Computed values

At the r²SCAN+rVV10 level, the reaction O-GaEt2* + H2O + H2O → O-GaEt(OH)* + C2H6 + H2O (co-reactant's ligand exchange; following O-H* + GaEt3 → O-GaEt2* + C2H6; the grafted Ga is bonded to one O and one OH of the surface) on hydroxylated (101) surface of α-cristobalite SiO2, 4.9 OH nm⁻², all single silanols (1.63 nm² cell) shows a lower bound on the transition state's imaginary frequency of 963 cm-1.

According to r²SCAN+rVV10, the etch step (*Ge)2(*SiH)SiF + HF(g) + H2O(g) → (*Ge)2SiF2 + *SiH2 + H2O(g) (HF breaking the Si-Si dimer bond, with H2O as the proton's relay; Ge in place of two of the site's Si neighbours) on Si(100)-(2×1), with one H on each dimer atom (1.18 nm² cell) has a lower bound on the transition state's imaginary frequency of 371 cm-1.